formula  symmetry  functional  bulk modulus [GPa]
ScGaO$_{3}$  C2/m  r2SCAN  160
Be$_{3}$N$_{4}$Te  I$\bar{4}$2m  r2SCAN  186
Sc3V11C12  Cm  r2SCAN  171
V$_{3}$Ni$_{9}$Cu$_{2}$  Cmmm  r2SCAN  222
CoNiSi$_{2}$  R3  r2SCAN  228
Ag$_{2}$PbAl$_{2}$Sn$_{3}$S$_{8}$  P2$_{1}$/c  r2SCAN+rVV10  42
Zn4HfS6  P2/m  r2SCAN+rVV10  36
HfRu$_{3}$C  Pm$\bar{3}$m  r2SCAN  285
Ca$_{2}$Bi$_{2}$O$_{7}$  Imma  r2SCAN  122
K$_{2}$As$_{3}$  Fddd  r2SCAN  16
Rb$_{2}$CoSi$_{3}$O$_{9}$  P6$_{3}$/m  r2SCAN  95
ZnUO$_{4}$  Pbcn  r2SCAN  138
SrC2-II  C2/c  r2SCAN  48
LaSn  Pnma  r2SCAN  60
Ag$_{3}$CdAl$_{2}$  P3m1  r2SCAN  94
WPd$_{2}$  Immm  r2SCAN  262
Na2Sr2HgPo2Te  R-3m  r2SCAN+rVV10  29
ZnSc2Se4  Fd-3m  r2SCAN  69
KBF$_{4}$  Ia$\bar{3}$d  r2SCAN  17
Y2Ti(AsF6)4F6  P-1  r2SCAN  16
HfAl$_{4}$C$_{4}$  P$\bar{6}$m2  r2SCAN  181
BeCdZn$_{2}$P$_{8}$  C2  r2SCAN+rVV10  77
Ba$_{18}$NiHf$_{8}$O$_{36}$  I4/mmm  r2SCAN  117
monoclinic CoSb2  P21/c  r2SCAN  107
Cs3PS4  Pnma  r2SCAN  17
Sc$_{2}$Ni$_{2}$Cu$_{5}$  C2/m  PBEsol  145
CaSc4In2S8  C2/m  r2SCAN+rVV10  34
NaTa12Nb4W5Se2  P4/mmm  r2SCAN  159
Mn$_{3}$WO$_{6}$  R$\bar{3}$  r2SCAN  137
Sc$_{2}$TiTa$_{2}$N$_{5}$  R$\bar{3}$m  r2SCAN  285
Mo$_{2}$Be$_{3}$Si  P4$_{3}$32  r2SCAN  217
Li$_{2}$SrBr$_{4}$  Imma  r2SCAN  21